Simulation summary

Task: estimate the HSE result for a 2D form of Ga₂Hg₂SSe₃.
Answer: theoretical electronic band gap 0.00 eV

Task: estimate the HSEsol result for monoclinic TaNb₂VO₁₀ (tantalum niobium vanadium oxide) (Pm, no. 6) (uniaxial [010] strain of +2%).
Answer: theoretical smallest direct gap 3.112 eV

Q: What does HSE give for tetragonal AlBN₂ (P4̄m2, no. 115) (+2% equibiaxial strain in (110))?
A: The theoretical smallest direct gap is 4.400 eV.

Task: estimate the LDA result for Zn5S3Te2 (R3m).
Answer: Voigt–Reuss–Hill shear modulus 31.16 GPa, Young's modulus (Voigt–Reuss–Hill average) 81.31 GPa, elastic stiffness constant C11 117.4 GPa, elastic stiffness constant C12 46.32 GPa, elastic stiffness constant C13 41.48 GPa and elastic stiffness constant C33 130.9 GPa